DFT results

We ran r2SCAN+rVV10 on orthorhombic Gd3NbO7(100)/cubic CdS(110) and found that its minimum interfacial distance is 2.20 Å.
When rhombohedral Ti8C5(0001)/cubic HoTl(111) is calculated with r2SCAN+rVV10, the work of separation is 2.92 J m-2, the minimum interfacial distance is 2.28 Å and the work function difference (Ti8C5 minus HoTl) is 0.783 eV.
When cubic HoTe(100)/cubic CaS(100) is calculated with r2SCAN+rVV10, the minimum interfacial distance is 2.90 Å and the interface dipole potential is 0.542 eV.
We ran r2SCAN meta-GGA on the amorphous SiO2/HfO2 interface modified by a layer of rubidium oxide (remark: a learned potential made the glass) and found that its additional thickness is 2.87 Å and its energy per cation relative to the crystalline oxide is -1.72 eV.